When ordered Ga0.5Al0.5P0.5As0.5 (R3m, no. 160) is calculated with SCAN (remark: doubtful: it includes the strain energy of another functional's geometry), the formation enthalpy is -0.52 eV/atom. When Zr5VC4 (P-3m1, no. 164) is calculated with PBEsol, the formation enthalpy is -0.64 eV/atom. We ran PET-MAD-S 1.6 (machine-learned potential) on Rb2PtSi2 (P-3m1, no. 164) and found that its formation enthalpy is -0.07 eV/atom. When AlB2P3 (Amm2, no. 38) is calculated with PBE+D3(BJ), the formation enthalpy is 0.33 eV/atom. We ran PBEsol on ordered W0.5Mo0.5N (P3m1, no. 156) and found that its formation enthalpy is -0.25 eV/atom. We ran WC on cubic Mn3Ga (Fm-3m, no. 225) (ferromagnetic order) and found that its formation enthalpy is 0.00 eV/atom. We ran RPBE on In5Al2N7 (R-3m, no. 166) (remark: doubtful: it includes the strain energy of another functional's geometry) and found that its formation enthalpy is 0.02 eV/atom. We ran PET-MAD-S 1.6 (machine-learned potential) on ordered Al0.25In0.5Ga0.25As0.5Sb0.5 (Pmm2, no. 25) and found that its formation enthalpy is -0.31 eV/atom. We ran LAK on Mg3Si2GeAs6 (P31m, no. 157) (remark: doubtful: it includes the strain energy of another functional's geometry) and found that its formation enthalpy is -0.20 eV/atom. When ordered BiSbS1.5Te1.5 (Cm, no. 8) is calculated with LDA (remark: doubtful: it includes the strain energy of another functional's geometry), the formation enthalpy is -0.28 eV/atom. We ran r2SCAN on CaMg2Pb (P4/mmm) and found that its formation enthalpy is -0.13 eV/atom. When ordered TaSi0.5Ge0.5 (Pmmm, no. 47) is calculated with PBE, the formation enthalpy is -0.14 eV/atom. When Ga2NP (P3m1, no. 156) is calculated with PET-OMat-S (machine-learned potential), the formation enthalpy is -0.21 eV/atom. When HfTi2IrSi4 (Pm, no. 6) is calculated with r2SCAN, the formation enthalpy is -0.65 eV/atom. When InBNP (P3m1, no. 156) is calculated with PET-OMat-S (machine-learned potential) (remark: doubtful: it includes the strain energy of another functional's geometry), the formation enthalpy is 0.23 eV/atom. When ordered MgSi0.25Ge0.75N2 (P1, no. 1) is calculated with PBE, the formation enthalpy is -0.63 eV/atom. We ran PBE on SnP (P6_3/mmc, no. 194) (starting model isostructural with NiAs) and found that its formation enthalpy is 0.03 eV/atom. We ran LAK on Ni4CdGe (P-6m2, no. 187) (remark: doubtful: it includes the strain energy of another functional's geometry) and found that its formation enthalpy is 0.16 eV/atom. When HfTiPtSe6 (P3m1, no. 156) is calculated with r2SCAN (remark: doubtful: it includes the strain energy of another functional's geometry), the formation enthalpy is -1.08 eV/atom. We ran r2SCAN on TaSiC2 (Pm) (remark: doubtful: it includes the strain energy of another functional's geometry) and found that its formation enthalpy is -0.02 eV/atom. We ran PBE on Hf9Co2As4 (P4/mbm, no. 127) and found that its formation enthalpy is -0.73 eV/atom. We ran r2SCAN on Na6ZnSb2 (C2/m) and found that its formation enthalpy is -0.35 eV/atom. When LiAuB2C2 (P-3m1) is calculated with MACE-MPA-0 (machine-learned potential) (remark: doubtful: it relaxed to a cell whose proportions differ from the given one's by over 8%), the formation enthalpy is -0.01 eV/atom. When wurtzite SiC (B4-type starting model) is calculated with PBEsol (remark: doubtful: it includes the strain energy of another functional's geometry), the formation enthalpy is -0.27 eV/atom. When SiC (phase not stated) is measured, the formation enthalpy is -65 kJ/mol (298 K). When LaPbAlNbO6 (P4/nmm, no. 129) is calculated with r2SCAN+rVV10, the formation enthalpy is -2.89 eV/atom. When Zn6TeS2Se3 (C2, no. 5) is calculated with PET-OMAD-S (machine-learned potential), the formation enthalpy is -0.66 eV/atom. We ran PBEsol on a sheet of Al2SeS and found that its formation enthalpy is -0.77 eV/atom. When NdPrCo10 (Pmmm, no. 47) is calculated with PBE, the formation enthalpy is -0.02 eV/atom. We ran LDA on ScAl2GaO6 (R3) (remark: doubtful: it includes the strain energy of another functional's geometry) and found that its formation enthalpy is -3.19 eV/atom. We ran PBE on InAlTe2 (R-3m) and found that its formation enthalpy is -0.30 eV/atom. We ran PBE on ZrTi2NbN4 (P2/m, no. 10) (remark: doubtful: it includes the strain energy of another functional's geometry) and found that its formation enthalpy is -1.51 eV/atom. When Mn2PdPtNi4 (Pmm2, no. 25) is calculated with PET-OMat-S (machine-learned potential), the formation enthalpy is -0.18 eV/atom.